Computed values

Task: estimate the GFN1-xTB (tight binding) result for CoSi (P6_3/mmc, no. 194).
Answer: volume 12.9 Å³/atom

Q: What does SCAN give for Al2Ga (I4/mmm, no. 139) (+1.6% uniaxial strain along [100], other dimensions held) (remark: doubtful: the k-mesh, or the interpolation on it, may be too coarse)?
A: The density of states within about 0.2 eV of the Fermi level is 0.343 states/eV per atom and the mean Fermi velocity is 13.66 10⁵ m/s.